{"compound": "zincblende GaAs", "system": "Ga vacancy complexed with Te incorporated on the As sublattice, charge 0, spin 1, about C3v symmetry, nucleus: Te with 3 Ga at 2.64 Å, part of the defect, 3.68 Å from the atom with the most spin", "method": "r2SCAN on HSE06 geometries", "remark": "the ground state is unsure; probably depends on the cell's size; rough, as it's sensitive to the k-mesh; the isotropic part lacks core polarization; in a test radical the isotropic part was over 25% off the all-electron value", "isotropic hyperfine constant a_iso of tellurium-125 [MHz]": 3.64, "anisotropic ¹²⁵Te hyperfine constant b (A∥ = a + 2b) [MHz]": 4.14}